Within r2SCAN, orthorhombic RhTiGe (space group Pnma) is found to have an atomic volume of 15.1 Å³/atom. Within r2SCAN, tetragonal Os$_{2}$BaLi$_{2}$O$_{7}$ (space group I4/mmm) is found to have a density ρ of 7.85 g cm⁻³, an E$_{compound}$ − E$_{competing}$ phases of 51 meV/atom and a cohesive energy of the solid of 5.23 eV atom⁻¹. Within PBE, tetragonal Co$_{2}$KTe$_{2}$ (space group I4/mmm) is found to have an atomic volume of 24.1 Å³/atom. cubic CoLi$_{2}$Si$_{3}$ (space group P4$_{3}$32) was studied in r2SCAN, where its net magnetization equals 0.00 μ_B/atom. K2TlSbI6 (space group R3) was studied in r2SCAN, where its density ρ equals 4.10 g cm⁻³ and its cohesive energy of the solid equals 2.36 eV atom⁻¹. Within r2SCAN+rVV10, orthorhombic Al$_{4}$Co$_{2}$Cs$_{3}$F$_{21}$ (space group Cmcm) is found to have a net magnetization of 0.00 μ_B/atom. Within r2SCAN, monoclinic Bi$_{5}$Na$_{14}$ (space group C2/m) is found to have a density ρ of 4.16 g cm⁻³, an E$_{compound}$ − E$_{competing}$ phases of 25 meV/atom, a cohesive energy of the solid of 1.87 eV atom⁻¹ and a Fermi-level density of states of 0.47 per eV per atom. Within r2SCAN, orthorhombic NiWSi (space group Cmcm) is found to have a shear elastic modulus of 156.4 GPa and a modulus of elasticity of 398 GPa.